We ran PBE0-D3(BJ) on a saddle from the learned potential OrbMol-v2 on the gas-phase oxidative addition Ni(CO)3 + HCl → NiHCl(CO)3 (remark: not checked against measurements; DFT didn't confirm this saddle) and found that its transition-state electronic energy relative to the separated reactants (singlet path) is 63.8 kJ/mol.
When the gas-phase oxidative addition RhCp + HCl → RhHCpCl is calculated with ωB97M-V on a saddle from the learned potential OrbMol-v2 (remark: not checked against measurements; DFT didn't confirm this saddle), the transition-state electronic energy relative to the separated reactants (triplet path, step 2 of 2) is -53.5 kJ/mol.
When the gas-phase ligand exchange CoCp(CO)2 + AlH3 → CoH(CO)2 + AlH2Cp is calculated with ωB97M-V on a saddle from the learned potential OrbMol-v2 (remark: not checked against measurements; DFT didn't confirm this saddle), the transition-state electronic energy relative to the separated reactants (singlet path, step 1 of 2) is 26.2 kJ/mol.
When the gas-phase oxidative-addition pathway from Ru(C6H6) + H2 to RuH2(C6H6) is calculated with PBE0-D3(BJ) on a saddle from the learned potential OrbMol-v2 (remark: not checked against measurements; DFT didn't confirm this saddle), the transition-state electronic energy relative to the separated reactants (singlet path) is 31.1 kJ/mol and the transition-state electronic energy relative to the separated reactants (triplet path, step 1 of 2) is -9.6 kJ/mol.
We ran PBE0-D3(BJ) on a saddle from the learned potential OrbMol-v2 on the homogeneous gas-phase protolytic reaction between RhH(CO)4 and HCl producing RhCl(CO)4 and H2 (remark: not checked against measurements; DFT didn't confirm this saddle) and found that its transition-state electronic energy relative to the separated reactants (singlet path) is 139.0 kJ/mol.
We ran PW6B95-D3(BJ) on a saddle from the learned potential OrbMol-v2 on the gas-phase oxidative addition Ir(MeCp) + H2 → IrH2(MeCp) (remark: not checked against measurements; DFT didn't confirm this saddle; strong spin-orbit coupling is left out) and found that its transition-state electronic energy relative to the separated reactants (triplet path) is -0.5 kJ/mol.
We ran r2SCAN-D4 on a saddle from the learned potential OrbMol-v2 on the homogeneous gas reaction RhF6 + H → RhF5 + HF (abstraction by H) (remark: not checked against measurements; DFT didn't confirm this saddle) and found that its transition-state electronic energy relative to the separated reactants (triplet path) is 26.0 kJ/mol.
We ran ωB97M-V on a saddle from the learned potential OrbMol-v2 on the gas-phase oxidative-addition pathway from PtCl2(CO)2 + CH3CH2I to Pt(C2H5)Cl2I(CO)2 (remark: not checked against measurements; DFT didn't confirm this saddle; backside and radical paths weren't searched) and found that its transition-state electronic energy relative to the separated reactants (singlet path) is 201.4 kJ/mol.